{"compound": "Cd6Si2N", "space_group": "Fm-3m, cubic", "method": "r2SCAN", "average DOS within approximately ±0.2 eV of the Fermi level [states/eV per atom]": 0.331}
{"compound": "PdTeSe", "space_group": "P3m1, trigonal", "method": "PBEsol", "average DOS within approximately ±0.2 eV of the Fermi level [states/eV per atom]": 0.439, "average Fermi velocity [10⁵ m/s]": 6.304, "ħω_p (directional average) [eV]": 5.348, "basal-plane Drude plasma energy ħω_p [eV]": 5.590, "bare c-axis plasma frequency ωp,c [eV]": 4.828, "directionally averaged resistivity–mean free path product [10⁻¹⁶ Ω m²]": 13.14}
{"compound": "PdVGeSi", "space_group": "Pmn2_1, orthorhombic", "system": "in the unit cell of HfPdGeSi", "method": "optB86b-vdW", "average DOS within approximately ±0.2 eV of the Fermi level [states/eV per atom]": 1.087, "spin polarization around the Fermi energy [%]": 48.13, "highest spin moment of any atom [μB]": 1.001}
{"compound": "Ti2NbC2N", "space_group": "Amm2, orthorhombic", "method": "r2SCAN", "average DOS within approximately ±0.2 eV of the Fermi level [states/eV per atom]": 0.818}
{"compound": "Ga3NPAs", "space_group": "P3m1, trigonal", "method": "r2SCAN", "average DOS within approximately ±0.2 eV of the Fermi level [states/eV per atom]": 0.065}
{"compound": "Pt8Cu", "space_group": "I4/mmm", "method": "LDA", "average DOS within approximately ±0.2 eV of the Fermi level [states/eV per atom]": 1.264}
{"compound": "Hf4InGa", "space_group": "C2/m", "method": "r2SCAN", "average DOS within approximately ±0.2 eV of the Fermi level [states/eV per atom]": 0.531}
{"compound": "PdMoNb", "space_group": "P4/nmm, tetragonal", "system": "-2% (001) biaxial strain", "method": "TM", "average DOS within approximately ±0.2 eV of the Fermi level [states/eV per atom]": 0.652, "strain energy [meV atom⁻¹]": 13.40, "mean biaxial stress (tension positive) [GPa]": -6.400}